First-principles data

With r²SCAN, we obtain for AlGa2MgBa in No. 119 a permittivity at 633 nm (ε1) of 1.9 and a permittivity at 633 nm (ε2) of 23. Calculations on Ru3Ca2O8 in No. 12 with r²SCAN yield a gap slope with pressure of -13.0 meV/GPa, a computed gap slope with log volume of 1.74 eV, a computed least direct gap slope with log volume of 1.90 eV, a log moment slope with log volume of 0.12 and a hydrostatic bulk modulus of 134 GPa.